Compound, Space group, System, Functional, Remark, Result
Fe3 Ga1, -, "slab cut parallel to the (110) plane, ~8 Å thick", revPBE, -, total magnetic moment per atom 1.71 μ_B/atom
monoclinic cobalt monogermanide (100), -, 11.3 Å thick, r2SCAN meta-GGA, -, work function 4.52 eV
Bi3 Sb1 Se3 Te3, "Pm, monoclinic", "2D sheet, 1 monolayer", PBEsol+D3(BJ), -, calculated Eg^dir 0.828 eV
ordered Hf0.8Zr0.2C, "C2/m, monoclinic", "neutral V(C) center (next to 6 Hf), relative to the pure elements, supercell of 30 atoms", r²SCAN+rVV10, doubtful: it includes the strain energy of another functional's geometry, E_form 1.64 eV
delafossite CuRhO2, -, "neutral Rh(i) center, relative to the pure elements, supercell of 28 atoms", DFT (PBE), -, E_form 3.20 eV
Ge3 Si2 Sn1, "I-4m2, tetragonal", -, DFT (PBE), doubtful: the gap is so narrow that the bands may be crossed or inverted, calculated Eg^dir 0.137 eV
potassium yttrium tetrafluoride (11-20), "R-3m, rhombohedral", 5.9 Å thick, DFT (PBEsol), -, calculated band gap 6.33 eV
ordered Ga0.4Al0.6Sb, "Imm2, orthorhombic", -, LAK, doubtful: it includes the strain energy of another functional's geometry, E_f -0.25 eV/atom
ordered In0.5Ga0.5S, "R3m, rhombohedral", "2D sheet, 1 monolayer", HSE06@PBE, doubtful, conduction band minimum below the vacuum level 4.20 eV
ordered Sn0.5Ge0.5S0.5Se1.5, -, 2D sheet, DFT (PBEsol), doubtful, conduction band minimum below the vacuum level 5.52 eV
Ta2Nb2PN3, C2, -, DFT (PBEsol), -, calculated band gap 0.00 eV
ordered Ga0.25Al0.75As (11-20), "P-3m1, trigonal", 9.3 Å thick, r2SCAN meta-GGA, -, work function 5.40 eV